{"formula": "Ga4Mn5V(110) slab", "sg": "P4/mmm, No. 123", "case": "t_film = 4.0 Å", "xc": "DFT (r2SCAN)", "remark": "doubtful", "net magnetic moment [μB/atom]": 1.49}
{"formula": "CuTa2O6", "sg": "Imm2", "case": "(100) surface, 5.7 Å film", "xc": "hybrid DFT (HSE06)", "net magnetic moment [μB/atom]": 0.11}